Computed values

When SrLi [P4/mmm] is calculated with SCAN, the density of states N(E) averaged over approximately E$_{F}$ ± 0.4 eV is 0.902 states/eV per atom. We ran HSE06 hybrid DFT on La$_{6}$AsP$_{3}$Se$_{2}$ [C2] (under biaxial strain of +2.4% in the (100) plane) and found that its density of states N(E) averaged over approximately E$_{F}$ ± 0.4 eV is 0.284 states/eV per atom, its energy difference ΔE with respect to the unstrained lattice is 12.30 meV per atom and its ⟨σ$_{∥}$⟩ (tension positive) is 2.863 GPa.